First-principles data

r²SCAN+rVV10 predicts that the reaction O-H* + AlMe3 → O-AlMe2* + CH4 (AlMe3 = trimethylaluminium) on Cu₂O(100) with bridging OH at an areal density of 5.6/nm², standing in for copper's native oxide (1.43 nm² surface unit cell) (remark: this method missed its lab check on barriers) has an Ea from the adsorbed state of 0.52 eV and a transition-state level, with the zero of energy at the separated reactants of -0.91 eV.